1. bixbyite indium sesquioxide [Ia-3], nitrogen-for-oxygen substitution paired with a titanium-for-indium substitution, charge +3, spin 1/2, on the In site with 6 O at a mean 2.19 Å, about C1 symmetry, nucleus: O with 1 N at 1.34 Å and 1 Ti at 1.98 Å, 1.34 Å from the atom with the most spin: DD-PBE0 on HSE06 geometries a<sub>iso</sub>(¹⁷O) -25.8 MHz, axial component of the ¹⁷O hyperfine tensor, (A∥ − A<sub>iso</sub>)/2 -46.9 MHz, quadrupolar coupling constant χ of oxygen-17 -9.30 MHz, Voronoi spin population of the atom 0.270 electrons
2. α-cristobalite SiO<sub>2</sub>(101) surface with 4.9 single silanol groups per nm², O atom (in Cl3HMoO2; bonded to H, O and Mo; donating an H bond to O) of the adsorbed product of the step O-MoCl4* + H2O2 → O-MoCl3(OOH)* + HCl (earlier: MoCl5 binds at O-H and loses Cl as HCl), adsorbate coverage of 0.61 per nm²: r2SCAN ΔSCF on r2SCAN+rVV10 geometries (remark: its lab check passed, but had no case like this; the product may have lower forms; less sure, as electrons probably drifted into a level that the hole pulls down) O 1s BE (vs. E<sub>vac</sub> of the adsorbate-free surface, one-point calibration to experiment) 540.26 eV, O 1s BE shift from the substrate signal 2.29 eV, O 1s XPS shift due to final-state effects, measured from the substrate's own peak -0.70 eV
3. amorphous Ti<sub>36</sub>Si<sub>54</sub>N<sub>10</sub> (a-Ti<sub>36</sub>Si<sub>54</sub>N<sub>10</sub>), melt-quenched, frozen ions: LDA + Kubo-Greenwood on PBEsol geometries (remark: the same calculation in r2SCAN missed its lab check on glasses; glasses richer in Si come out far too low; quenched so fast that a real film may be bonded otherwise; a learned potential made the glass) ρ(T → 0) 179 μΩ·cm
4. Cu on In's site near the interface of amorphous HfO2 on amorphous In3GaZn2O8, 0.6 Å into the amorphous In3GaZn2O8 from interface 2, at a site bonded to 6 O: r2SCAN meta-GGA (remark: one site in one model; includes a wider rearrangement of the stack; involves a charge at which the stack's own anions bond to each other; not converged with the cell's size) effective electron correlation energy, U_eff, of the defect in charge state 0 1.44 eV
5. β-Si<sub>3</sub>N<sub>4</sub>(0001) slab covered with 6.0 F/nm² and 6.0 NH/nm², etch step (*N)2(*NH)SiF + HCl(g) → (*N)(*NH)SiClF + *NH (HCl breaking the Si-N back bond (to *N)), simulation cell of 1.50 nm²: RPBE//r2SCAN+rVV10 (remark: r2SCAN+rVV10 missed its lab check on barriers; a higher saddle may lie on the way; the saddle covers only a later part of the step; the saddle covers only part of the step) back-reaction barrier 0.02 eV
6. otherwise H-covered Si(001)-2×1, band of the Si-H stretch of SiH bonded to Ge and two Si (one mode per cell) at the reacting site after the step Ge2H6(g) → Ge2H5* + H* (at the two atoms of one dimer (bare Si and bare Ge)), 2.4 nm² cell: r2SCAN+rVV10 (remark: the product may have lower forms) harmonic vibrational frequency 2158 cm⁻¹, ν<sub>anh</sub> (Morse estimate) 2077 cm⁻¹, harmonic frequency of the deuterated isotopologue (D replacing H) 1552 cm⁻¹
7. amorphous ternary oxide containing gallium and zinc in a mole ratio of 1 to 2, Ga atom (neighbours O at 1.76, 1.77 and 1.79 Å; nearest metal Zn at 2.84 Å; 2.59 Å from the defect) at an O vacancy (charge +2; the missing O was bonded to 1 Ga and 2 Zn; nearest metals Zn at 1.7 Å, Ga at 2.6 Å, Zn at 3.1 Å, Zn at 3.2 Å and Ga at 3.3 Å): LAK on r2SCAN geometries (remark: such values missed their lab check; a learned potential made the glass) C_Q (e²qQ/h) of ⁷¹Ga 63.6 MHz, asymmetry parameter of the nuclear quadrupole interaction 0.19
8. wurtzite beryllium monoxide [P6<sub>3</sub>mc], boron-for-beryllium substitution paired with a fluorine-for-oxygen substitution, q = 0: r2SCAN meta-GGA (remark: such values missed their lab check, which had only other elements) initial-state Be 1s BE shift vs. pristine bulk (one atom, 2.3 Å from defect center) 0.58 eV, Be 1s ΔBE (initial state, defective minus perfect crystal, 2-atom average at 2.4 Å from the defect center) 0.56 eV, Be 1s E<sub>B</sub>(defective) − E<sub>B</sub>(pristine), initial state only, single atom, 3rd highest value of 3 kinds of site at 3.1 Å from the defect centre -0.76 eV, initial-state Be 1s core-level binding-energy shift relative to the perfect crystal, averaged over 2 atoms 3.1 Å from the defect center (2nd highest value among 3 site types at that distance) 0.09 eV, initial-state ΔE<sub>B</sub>(Be 1s), defective minus perfect crystal, for a single atom 3.1 Å from the defect centre (highest signed value of 3 site types there) 0.18 eV, initial-state Be 1s BE shift vs. pristine bulk (one atom, 5.3 Å from defect center) -0.47 eV
9. the reactant complex of the gas-phase protolysis WBr2F3 + HF → WBrF4 + HBr, doublet: PBE0-D3(BJ)//ωB97X-D3(BJ) (remark: not checked against measurements; strong spin-orbit coupling is left out) relative enthalpy ΔH at 298 K (isolated reactants taken as zero) -40.4 kJ/mol
10. Sn on Zn's site with added H near the interface of amorphous Al2O3 on ZnO(11-20), located in ZnO, interface 1 at a distance of 2.3 Å: r2SCAN meta-GGA (remark: one site in one model; not checked against measurements) passivation reaction energy E<sub>r</sub> (products minus reactants) using H<sub>2</sub> molecules as the reference, with the Fermi level halfway between the ZnO band edges -0.22 eV
11. 4H-carborundum, magnesium-for-silicon substitution paired with a nitrogen-for-carbon substitution, lowest formation energy configuration for each q: HSE06 hybrid DFT (remark: not checked against measurements) trap level E<sub>t</sub> − E<sub>v</sub> (−/0) 0.75 eV, rate of change with pressure of E<sub>T</sub> − E<sub>V</sub> for the (0/-1) level 1 meV/GPa, pressure coefficient of the (0/-1) transition level relative to the conduction band, as depth below the CBM 1 meV/GPa
12. protonolysis reaction WOCl<sub>2</sub>I<sub>2</sub>(g) + HI(g) → WOClI<sub>3</sub>(g) + HCl(g): transition-state theory with Eckart tunneling on r2SCAN-D4//ωB97X-D3(BJ) (remark: the same calculation in ωB97M-V missed its lab check on rates) log₁₀ of the rate coefficient in cm³ molecule⁻¹ s⁻¹ at 100 °C in the high-pressure limit -20.1, log₁₀ of the rate coefficient in cm³ molecule⁻¹ s⁻¹ at 200 °C in the high-pressure limit -18.7, log₁₀ of the rate coefficient in cm³ molecule⁻¹ s⁻¹ at 300 °C in the high-pressure limit -17.8, log₁₀ of the rate coefficient in cm³ molecule⁻¹ s⁻¹ at 400 °C in the high-pressure limit -17.1
13. SiO2 on 4H-SiC(11-20), C atom (bonded to 1 O at 1.56 Å and 3 Si at 1.85 to 1.96 Å; 3.0 Å from the defect's centre; 0.7 Å into the 4H-SiC from the interface) at a C vacancy (charge +2; 2.2 Å into the 4H-SiC from the interface) in a stack: HSE06 ΔSCF (remark: atoms' shifts narrowly missed their lab check; one small model of the interface; atoms move off their sites) defect-induced shift in the C 1s binding energy of the same atom 1.50 eV
14. rhombohedral lanthanum aluminum oxide, silicon-for-oxygen substitution: r2SCAN with HSE06 band edges (remark: an unsure finite-size correction; a charge may not be stable; such peaks were too low in GaN) PL peak position for radiative hole capture by the +3 charge state 1.69 eV
15. single Au adatom on the W(100) surface: r2SCAN+rVV10 (remark: this method missed its lab check on barriers; the slab's magnetism may be an artefact) lowest hopping diffusion barrier 0.449 eV
16. SiF<sub>3</sub>I* dissociation to SiF<sub>3</sub>* + I* on the CoSi<sub>2</sub>(110) surface exposing both Co and Si: rev-vdW-DF2 length of the breaking Si-I bond in the transition state 2.59 Å, magnitude of the TS imaginary frequency with the slab atoms held fixed 76 cm⁻¹, net Bader charge of the adsorbate at the transition state -0.14 e, ZPVE correction to the forward barrier height -0.02 eV
17. rutile (titanium(IV) oxide), chromium-for-titanium substitution, charge -1, spin 3/2, about D2h symmetry, nucleus: Ti with 6 O at 1.89 to 2.00 Å, 2.91 Å from the atom with the most spin, mean of 2 alike: HSE06 hybrid DFT (remark: hardly checked against measurements for such a metal) principal titanium-47 hyperfine parameter closest to zero -0.91 MHz, intermediate-magnitude principal value of the ⁴⁷Ti hyperfine tensor -1.08 MHz, ⁴⁷Ti principal hyperfine coupling constant (largest in magnitude) -1.41 MHz, core-polarization contribution to the ⁴⁷Ti isotropic hyperfine coupling 0.14 MHz
18. tetragonal strontium titanium oxide [I4/mcm], technetium-for-titanium substitution, charge -1, spin 1, about C2h symmetry, nucleus: Tc with 6 O at 1.98 to 2.02 Å, part of the defect and with the most spin: PBEsol on HSE06 geometries (remark: transition-metal guests' couplings missed their lab check; some of the distortion may be the host's own; the orbital term is left out, and may be large) ⁹⁹Tc Fermi contact coupling -222 MHz, ⁹⁹Tc dipolar hyperfine constant b (A∥ = a + 2b) 39.1 MHz
19. SiH3(NMe2) adsorbed on fluorinated wurtzite ZnO(0001), with 5.6 bridging F per nm², 0.92 intact molecules per nm²: r2SCAN+rVV10 (remark: the slab has an unscreened polarization field; a bond of the surface opens) shortest N-Zn bond length between adsorbate and surface 2.09 Å, shortest H-Zn bond length between adsorbate and surface 1.74 Å, shortest Si-F bond length between adsorbate and surface 1.69 Å, largest change in d(Si–H) from the free to the adsorbed molecule 0.135 Å, largest change in d(Si–N) from the free to the adsorbed molecule 0.118 Å, largest change in d(C–N) from the free to the adsorbed molecule 0.033 Å
20. amorphous SiO_x network with stoichiometry x = 1.75 (represented by Si<sub>40</sub>O<sub>70</sub>), reaction Si-Si + HBr → Si-Br + H-Si of one molecule with one Si-Si bond, at one 2.32 Å bond picked for a low transition state, with the attacked Si bonded to 3 O and 1 Si, and the leaving Si to 3 O and 1 Si at angles of 104°, 114° and 115° to the bond, before the molecule comes: r2SCAN+rVV10 (remark: the glass is a bond-switching model) Bader charge on the attacked Si atom 2.47 e, net atomic charge of the leaving Si from Bader analysis 2.45 e
21. CH<sub>2</sub>OH on Cp-precovered Ru(0001) (1.3 Cp/nm²), in-plane cell area 1.59 nm²: RPBE//rev-vdW-DF2 (remark: the same calculation in rev-vdW-DF2 missed its lab check on clean surfaces) formation energy referenced to gas-phase CH<sub>4</sub>, H<sub>2</sub>O and H<sub>2</sub> 1.82 eV
22. BH<sub>3</sub> on Cp-precovered Mo(110) (2.3 Cp/nm²), in-plane cell area 1.75 nm²: optB88-vdW//rev-vdW-DF2 (remark: the same calculation in rev-vdW-DF2 missed its lab check on clean surfaces) chemisorption or physisorption energy (negative if bound) -3.03 eV
23. Ge(100)-(2×1), with one SH and one H on each dimer, and every SH on the same side of the row, band of the bend of SH bonded to Ge (3 modes per cell) at the reacting site before the step S-H* + Hf(NMe2)4 → S-Hf(NMe2)3* + HNMe2, 1.3 nm² cell: rev-vdW-DF2 (remark: not checked against measurements) infrared band strength per cell for out-of-plane polarisation 3.4 km/mol
24. gaseous SeMe(tBu), name: (tert-butyl)(methyl)selenium: G0W0@ωB97X-D3(BJ)//ωB97X-D3(BJ) (remark: not checked against measurements) negative of the energy of occupied level 12 relative to vacuum, counted from the highest, degenerate levels grouped 20.3 eV, negative of the energy of occupied level 13 relative to vacuum, counted from the highest, degenerate levels grouped 22.5 eV, negative of the energy of occupied level 14 relative to vacuum, counted from the highest, degenerate levels grouped 23.5 eV, negative of the energy of occupied level 15 relative to vacuum, counted from the highest, degenerate levels grouped 25.7 eV